Calculated properties

| Crystal | Functional | Remark | [-111] diffusion activation energy, migration plus any defect formation [eV] | [1-45] diffusion activation energy, migration plus any defect formation [eV] | Change in diffusion activation energy from bulk to boundary (direction of lowest activation energy) [eV] | Qgb − Qv + E_seg (minimum over directions, E_seg < 0 for segregation) [eV] |
|---|---|---|---|---|---|---|
| Co transport along the Σ7 symmetric tilt grain boundary of fcc Cu (boundary plane (321), tilt axis [-111]) | RPBE | the same calculation in r2SCAN missed its lab check | 1.01 | 1.01 | -0.83 | -0.83 |